DFT results

Co2NbAl (I4/mmm) by DFT (r2SCAN) -> bulk modulus B$_0$ 197 GPa
tetragonal KNi$_{10}$Ge$_5$ (P4/m) by DFT (r2SCAN) (remark: the magnetic order is undecided) -> net magnetic moment μ 0.04 μB/atom
cubic La$_3$Y$_2$Al$_3$O$_{12}$ (Ia$\bar{3}$d) by hybrid DFT (HSE06) -> average volume per atom 13.6 Å³ per atom
tetragonal TlBa$_2$Ta$_3$O$_{10}$ (P4/mmm), (001)-oriented surface by r²SCAN+rVV10 -> γ$_{surf}$ 0.31 J/m2
trigonal Mg$_{12}$C$_{15}$H$_{16}$Br$_{24}$ (P3) by DFT (r2SCAN) -> calculated band-gap energy 2.41 eV
triclinic Sr$_{23}$LaPaTe$_7$O$_{48}$ (P$\bar{1}$) by r²SCANh -> enthalpy of formation -2.67 eV atom⁻¹
Ni₄TbB (#191) by DFT (r2SCAN) -> Wulff shape elongation 1, particle flatness (Wulff model) 1.04, fractional area of the dominant set of symmetry-equivalent faces on the Wulff polyhedron 33 %, ⟨γ⟩_Wulff 2.15 J/m2, formation energy E$_f$ of 5 nm NPs -0.280 eV atom⁻¹, sphericity Ψ of the equilibrium particle shape 0.98
monoclinic Ga$_7$TcSi$_8$O$_{28}$ (P2) by DFT (r2SCAN) (remark: the magnetic order is undecided) -> net magnetic moment μ 0.05 μB/atom
LaLuO3 (Ibca) by r²SCAN+U, at the ground state's structure -> estimated E$_C$ − E_5d(Ce³⁺) 0.28 eV
BaTb2O4 (Pnma) by DFT (r2SCAN) -> crystallographic density D$_x$ 7.81 g cm⁻³, decomposition energy (negative if stable) -30 meV/atom
orthorhombic NiPt$_2$ (Pnma) by DFT (r2SCAN) -> energy cost of the most favourable interchange of two atoms of different species 0.09 eV
hexagonal BaLaF$_5$ (P6$_3$/mmc) by r²SCAN+U -> crystallographic density D$_x$ 5.46 g cm⁻³, decomposition energy (negative if stable) 77 meV/atom
triclinic Li$_{11}$CuMo$_6$O$_{24}$ (P1), carriers: holes by hybrid DFT (HSE06) (remark: or more) -> minimum effective mass of holes over all directions at the HSE06 level 50.00 m_e, HSE06-calculated hole mass m$_h$ along the highest-mass direction 50 m_e
tetragonal Ti$_2$Co$_2$SnTe (P$\bar{4}$m2) by r²SCAN+rVV10 -> bulk modulus B$_0$ 153 GPa
tetragonal LiCuP$_2$S$_6$ (P4$_2$/m) by DFT (r2SCAN) -> net magnetic moment μ 0.00 μB/atom
Pd3Au3Zn2Al4 (P-3m1), (01-13) surface by DFT (r2SCAN) -> γ$_{surf}$ 1.11 J/m2